Calculations on the recoil ejection of Br from the surface of Br-modified Si(100) (10.2 Br atoms/nm² added to the clean p(2×2) buckled-dimer surface) (bromine at the very top of the slab, attached through 1 Br–Si bond, recoiling perpendicularly outward, 0 K, 1.18 nm² cell) with r²SCAN molecular dynamics (remark: not checked against measurements) yield an outward kinetic energy left to the Br3Si once it has escaped (estimated after a recoil of 3.014 eV) of 0.06 eV, an outward kinetic energy left to the Br3Si once it has escaped (estimated after a recoil of 3.425 eV) of 0.53 eV, an outward kinetic energy left to the Br3Si once it has escaped (estimated after a recoil of 4.422 eV) of 0.96 eV and an outward kinetic energy left to the Br3Si once it has escaped (estimated after a recoil of 5.269 eV) of 1.20 eV.